{"compound": "benitoite-type BaSi4O9", "system": "Bi substituting for Si (6-fold site), 1 in 8", "method": "TASK", "cell spin magnetic moment [Bohr magnetons]": 0.991, "maximum local spin moment [Bohr magnetons]": 0.230, "median of the optical transition energies [eV]": 13.33}
{"compound": "K4NaAt5", "space_group": "R-3m", "system": "neutral At vacancy (site 2 of 3), 30-atom cell", "method": "HSE06", "remark": "doubtful", "cell spin magnetic moment [Bohr magnetons]": 0.500, "maximum local spin moment [Bohr magnetons]": 0.011}
{"compound": "wolframite-type indium vanadate", "system": "Te substituting for In, 1 in 4", "method": "v2-sregTM", "cell spin magnetic moment [Bohr magnetons]": 0.999, "maximum local spin moment [Bohr magnetons]": 0.766}
{"compound": "sodium hydrogen selenide", "space_group": "Ama2", "system": "P substituting for Se, 1 in 16", "method": "PBEsol", "cell spin magnetic moment [Bohr magnetons]": 1}
{"compound": "Nb2SrKO6F", "space_group": "Immm", "system": "Ti substituting for Nb, 1 in 8", "method": "r²SCAN+D3(BJ)-ATM", "remark": "doubtful", "cell spin magnetic moment [Bohr magnetons]": 0.333, "maximum local spin moment [Bohr magnetons]": 0.039}
{"compound": "wurtzite-stannite CZTS", "system": "Ta substituting for Sn, 1 in 4", "method": "GAM", "cell spin magnetic moment [Bohr magnetons]": 0.927, "maximum local spin moment [Bohr magnetons]": 0.621}
{"compound": "ordered Mg0.25Cd0.75Te", "space_group": "Pmm2", "system": "Ga substituting for Cd (site 1 of 2), 1 in 12", "method": "LDA", "remark": "doubtful", "cell spin magnetic moment [Bohr magnetons]": 0.492, "maximum local spin moment [Bohr magnetons]": 0.112}
{"compound": "Co2Rb5O4", "space_group": "P-1", "system": "Ni substituting for Co (3-fold site), 1 in 8", "method": "r2SCAN", "cell spin magnetic moment [Bohr magnetons]": 19, "maximum local spin moment [Bohr magnetons]": 2.345}
{"compound": "Al6PAs5", "space_group": "C222", "system": "neutral As vacancy defect (site 3 of 3), 48-atom cell", "method": "r2SCAN", "cell spin magnetic moment [Bohr magnetons]": 1, "maximum local spin moment [Bohr magnetons]": 0.068}
{"compound": "AuCa2O2Br", "space_group": "R-3m", "system": "neutral Au vacancy defect, 24-atom cell", "method": "PBEsol", "cell spin magnetic moment [Bohr magnetons]": 1, "maximum local spin moment [Bohr magnetons]": 0.191}
{"compound": "Fe6MgP4", "space_group": "P-6m2", "system": "neutral O interstitial, 33-atom cell", "method": "PBEsol", "remark": "doubtful", "cell spin magnetic moment [Bohr magnetons]": 0.442}
{"compound": "calcium metagermanate perovskite", "space_group": "Pnma", "system": "B substituting for Ge, 1 in 8", "method": "r²SCAN+D3(BJ)-ATM", "cell spin magnetic moment [Bohr magnetons]": 1, "maximum local spin moment [Bohr magnetons]": 0.432}
{"compound": "ordered GaTe0.25Se0.25S0.5", "system": "As substituting for Se in a sheet, 1 in 4", "method": "AM05", "cell spin magnetic moment [Bohr magnetons]": 1, "maximum local spin moment [Bohr magnetons]": 0.400}
{"compound": "monoclinic wolframite-type copper tungstate", "system": "Y substituting for W, 1 in 4", "method": "GAM", "remark": "not the ground state; doubtful: the moment doesn't fit the electron count, so bands are partly filled on this k-mesh", "cell spin magnetic moment [Bohr magnetons]": 2.055, "maximum local spin moment [Bohr magnetons]": 0.650}
{"compound": "K2BaMnV2O8", "space_group": "P-3m1", "system": "neutral Mn-on-V antisite, 28-atom cell", "method": "v2-sregTM", "cell spin magnetic moment [Bohr magnetons]": 12.01, "maximum local spin moment [Bohr magnetons]": 4.421}
{"compound": "wurtzite AlN", "space_group": "P63mc", "system": "Ge substituting for N, 1 in 24", "method": "r2SCAN", "cell spin magnetic moment [Bohr magnetons]": 1, "maximum local spin moment [Bohr magnetons]": 0.177}
{"compound": "Co8Nb2TaTi", "space_group": "P-4m2", "system": "W substituting for Nb, 1 in 4", "method": "MS0", "remark": "doubtful", "cell spin magnetic moment [Bohr magnetons]": 21.1}
{"compound": "Ga6P4AsSb", "space_group": "P3m1", "system": "neutral P vacancy defect (site 4 of 4), 36-atom cell", "method": "PBEsol", "remark": "doubtful", "cell spin magnetic moment [Bohr magnetons]": 0.227, "maximum local spin moment [Bohr magnetons]": 0.016}
{"compound": "hexagonal tungsten trioxide", "space_group": "P6/mmm", "system": "Mn substituting for W, 11.1% Mn", "method": "r²SCAN+rVV10", "cell spin magnetic moment [Bohr magnetons]": 5, "maximum local spin moment [Bohr magnetons]": 2.425}
{"compound": "manganese hexafluorotitanate", "space_group": "R-3", "system": "neutral F vacancy defect, 32-atom cell", "method": "GAM", "cell spin magnetic moment [Bohr magnetons]": 21, "maximum local spin moment [Bohr magnetons]": 4.610}
{"compound": "zinc oxide", "space_group": "I4cm", "system": "Ni substituting for Zn, 1 in 16", "method": "PBEsol", "cell spin magnetic moment [Bohr magnetons]": 2.074, "maximum local spin moment [Bohr magnetons]": 1.502}
{"compound": "Mg5CuO6", "space_group": "C2/m", "system": "Fe substituting for Cu, 1 in 4", "method": "PBEsol", "cell spin magnetic moment [Bohr magnetons]": 7, "maximum local spin moment [Bohr magnetons]": 3.829}
{"compound": "ordered AuBr0.5I0.5", "space_group": "Cmme", "system": "Co substituting for Au (6-fold site), 1 in 16", "method": "r²SCAN+rVV10", "cell spin magnetic moment [Bohr magnetons]": 2, "maximum local spin moment [Bohr magnetons]": 1.968}
{"compound": "Sr2NbN3", "space_group": "C2/c", "system": "Si substituting for N (site 3 of 4), 1 in 12", "method": "PBEsol+SOC", "cell spin magnetic moment [Bohr magnetons]": 1.004, "maximum local spin moment [Bohr magnetons]": 0.186, "max. abs. orbital moment on a single atom [Bohr magnetons]": 0.000}